DFT (r2SCAN) predicts that Zr3AsN3 (#162) has a shear modulus of 56 GPa and a tensile modulus of 148 GPa.
r2SCAN+U gives MgFe5V6O24 (#1) a shear modulus of 42 GPa and a tensile modulus of 109 GPa.